{"formula": "L12 MnZn3", "sg": "Pm-3m", "case": "(111) surface, 6.6 Å film", "xc": "DFT (PBE)", "remark": "not the ground state", "mean distance to the nearest neighbour [Å]": 2.680, "distance between the film's outermost nuclei [Å]": 4.628, "shortest distance between two atoms [Å]": 2.669}
{"formula": "(001) NaCl-type HfC surface", "case": "9.2-Å-thick slab", "xc": "DFT-LDA", "mean distance to the nearest neighbour [Å]": 2.241, "distance between the film's outermost nuclei [Å]": 6.869, "shortest distance between two atoms [Å]": 2.199}